Calculated properties

compound & symmetry & theory & result \\
\hline
Mg2NiWO6 & R3 & r2SCAN+U & electron density-of-states effective mass 11 m_e; conduction-band effective DOS at 300 K 9.2e+20 cm^-3; energy separation to the next conduction band of the same spin 0.05 eV; hole eff. mass 5.6 m_e; valence-band density-of-states effective mass 11 m_e; Nv at 300 K 9.5e+20 cm^-3 \\
NaZn4P3 & R-3m & r2SCAN meta-GGA & electron density-of-states effective mass 1.6 m_e; conduction-band effective DOS at 300 K 5e+19 cm^-3; energy distance from the lowest conduction band to the next 0.93 eV; hole eff. mass 0.54 m_e; valence-band density-of-states effective mass 1.1 m_e; Nv at 300 K 2.9e+19 cm^-3 \\
AgRu(SO4)2 & C2/m & r2SCAN meta-GGA & electron density-of-states effective mass 22 m_e; conduction-band effective DOS at 300 K 2.6e+21 cm^-3; energy separation to the next conduction band of the same spin 1.21 eV; hole eff. mass 9.1 m_e; valence-band density-of-states effective mass 6.6 m_e; Nv at 300 K 4.3e+20 cm^-3 \\
SrReF6 & R-3 & r2SCAN meta-GGA & electron density-of-states effective mass 44 m_e; conduction-band effective DOS at 300 K 7.2e+21 cm^-3; energy separation to the next conduction band of the same spin 0.00 eV; valence-band density-of-states effective mass 40 m_e; Nv at 300 K 6.3e+21 cm^-3; splitting between the top valence band and the next same-spin band 0.01 eV \\
Cs2LiRhBr6 & P-3m1 & r2SCAN+rVV10 & electron density-of-states effective mass 4.5 m_e; conduction-band effective DOS at 300 K 2.4e+20 cm^-3; energy distance from the lowest conduction band to the next 0.28 eV; hole eff. mass 3.9 m_e; valence-band density-of-states effective mass 7.3 m_e; Nv at 300 K 5e+20 cm^-3 \\
Rb2HgMnBr6 & C2/m & r2SCAN+U+rVV10 & electron density-of-states effective mass 0.36 m_e; conduction-band effective DOS at 300 K 5.4e+18 cm^-3; energy separation to the next conduction band of the same spin 1.05 eV; hole eff. mass 0.61 m_e; valence-band density-of-states effective mass 1.3 m_e; Nv at 300 K 3.7e+19 cm^-3 \\
Ag2PbSeS & I4cm & r2SCAN+rVV10 & electron density-of-states effective mass 0.35 m_e; conduction-band effective DOS at 300 K 5.2e+18 cm^-3; energy distance from the lowest conduction band to the next 0.38 eV; hole eff. mass 0.36 m_e; valence-band density-of-states effective mass 0.89 m_e; Nv at 300 K 2.1e+19 cm^-3 \\
YMoO4 & C2/c & r2SCAN+U & electron density-of-states effective mass 1.3 m_e; conduction-band effective DOS at 300 K 3.9e+19 cm^-3; energy separation to the next conduction band of the same spin 0.83 eV; hole eff. mass 12 m_e; valence-band density-of-states effective mass 12 m_e; Nv at 300 K 1.1e+21 cm^-3 \\
Cu6GaO8Br & Fm-3m & r2SCAN meta-GGA & electron density-of-states effective mass 1.9 m_e; conduction-band effective DOS at 300 K 6.8e+19 cm^-3; energy separation to the next conduction band of the same spin 0.20 eV; hole eff. mass 4.5 m_e; valence-band density-of-states effective mass 10 m_e; Nv at 300 K 8.1e+20 cm^-3 \\
Rb2SrMgH6 & Fm-3m & r2SCAN meta-GGA & electron density-of-states effective mass 1.0 m_e; conduction-band effective DOS at 300 K 2.7e+19 cm^-3; energy distance from the lowest conduction band to the next 1.75 eV; hole eff. mass 2.2 m_e; valence-band density-of-states effective mass 14 m_e; Nv at 300 K 1.3e+21 cm^-3 \\
Cs2KScSb2 & Ibam & r2SCAN+rVV10 & electron density-of-states effective mass 6.7 m_e; conduction-band effective DOS at 300 K 4.4e+20 cm^-3; energy distance from the lowest conduction band to the next 0.00 eV; hole eff. mass 1.0 m_e; valence-band density-of-states effective mass 2.4 m_e; Nv at 300 K 9.4e+19 cm^-3 \\
RbKFe2Se4 & C2 & r2SCAN+rVV10 & electron density-of-states effective mass 4.4 m_e; conduction-band effective DOS at 300 K 2.3e+20 cm^-3; energy separation to the next conduction band of the same spin 0.03 eV; energy separation to the opposite-spin conduction band minimum 0.00 eV; hole eff. mass 1.1 m_e; valence-band density-of-states effective mass 1.5 m_e \\
CaFe2I8 & C2/m & r2SCAN+U+rVV10 & electron density-of-states effective mass 8.3 m_e; conduction-band effective DOS at 300 K 6e+20 cm^-3; energy separation to the next conduction band of the same spin 0.00 eV; hole eff. mass 3.2 m_e; valence-band density-of-states effective mass 4.6 m_e; Nv at 300 K 2.4e+20 cm^-3 \\
Na2Mn(SO4)2 & C2/c & r2SCAN+U & electron density-of-states effective mass 0.56 m_e; conduction-band effective DOS at 300 K 1.1e+19 cm^-3; energy separation to the next conduction band of the same spin 0.36 eV; hole eff. mass 9.4 m_e; valence-band density-of-states effective mass 12 m_e; Nv at 300 K 1.1e+21 cm^-3 \\
La4Ti3O12 & P-1 & r2SCAN meta-GGA & electron density-of-states effective mass 7.7 m_e; conduction-band effective DOS at 300 K 5.4e+20 cm^-3; energy distance from the lowest conduction band to the next 0.03 eV; hole eff. mass 8.0 m_e; valence-band density-of-states effective mass 8.6 m_e; Nv at 300 K 6.4e+20 cm^-3 \\
CuMn2V3(PO4)6 & P1 & r2SCAN+U & electron density-of-states effective mass 15 m_e; conduction-band effective DOS at 300 K 1.5e+21 cm^-3; energy separation to the next conduction band of the same spin 0.01 eV; hole eff. mass 35 m_e; valence-band density-of-states effective mass 13 m_e; Nv at 300 K 1.1e+21 cm^-3 \\
C26H30N2NiO4P2S4 & P-1 & r2SCAN+rVV10 & electron density-of-states effective mass 8.6 m_e; conduction-band effective DOS at 300 K 6.4e+20 cm^-3; energy separation to the next conduction band of the same spin 0.19 eV; energy separation to the opposite-spin conduction band minimum 0.32 eV; hole eff. mass 24 m_e; valence-band density-of-states effective mass 6.9 m_e \\
KSr2ScCl8 & P2/m & r2SCAN+rVV10 & electron density-of-states effective mass 19 m_e; conduction-band effective DOS at 300 K 2e+21 cm^-3; energy distance from the lowest conduction band to the next 0.00 eV; hole eff. mass 6.9 m_e; valence-band density-of-states effective mass 9.0 m_e; Nv at 300 K 6.7e+20 cm^-3 \\
Cs3Ca2H7 & I4/mmm & r2SCAN meta-GGA & electron density-of-states effective mass 2.2 m_e; conduction-band effective DOS at 300 K 8.1e+19 cm^-3; energy distance from the lowest conduction band to the next 0.47 eV; hole eff. mass 1.6 m_e; valence-band density-of-states effective mass 3.4 m_e; Nv at 300 K 1.6e+20 cm^-3 \\
Mg2ZnTeO6 & R3 & r2SCAN meta-GGA & electron density-of-states effective mass 0.38 m_e; conduction-band effective DOS at 300 K 6e+18 cm^-3; energy distance from the lowest conduction band to the next 4.36 eV; hole eff. mass 3.1 m_e; valence-band density-of-states effective mass 5.1 m_e; Nv at 300 K 2.9e+20 cm^-3 \\
Cs2PdF6 & Fm-3m & r2SCAN meta-GGA & electron density-of-states effective mass 8.4 m_e; conduction-band effective DOS at 300 K 6.1e+20 cm^-3; energy distance from the lowest conduction band to the next 0.09 eV; hole eff. mass 19 m_e; valence-band density-of-states effective mass 24 m_e; Nv at 300 K 3e+21 cm^-3 \\
Ba2ZnAs2 & Ibam & r2SCAN+rVV10 & electron density-of-states effective mass 0.60 m_e; conduction-band effective DOS at 300 K 1.2e+19 cm^-3; energy distance from the lowest conduction band to the next 0.06 eV; hole eff. mass 0.56 m_e; valence-band density-of-states effective mass 3.2 m_e; Nv at 300 K 1.4e+20 cm^-3 \\
NaSH·H2O & C2/m & r2SCAN+rVV10 & electron density-of-states effective mass 0.44 m_e; conduction-band effective DOS at 300 K 7.3e+18 cm^-3; energy distance from the lowest conduction band to the next 1.34 eV; hole eff. mass 5.2 m_e; valence-band density-of-states effective mass 8.5 m_e; Nv at 300 K 6.2e+20 cm^-3 \\
Rb2LiBaBr5 & Cmc2_1 & r2SCAN+rVV10 & electron density-of-states effective mass 1.5 m_e; conduction-band effective DOS at 300 K 4.4e+19 cm^-3; energy distance from the lowest conduction band to the next 0.15 eV; hole eff. mass 10 m_e; valence-band density-of-states effective mass 8.6 m_e; Nv at 300 K 6.3e+20 cm^-3 \\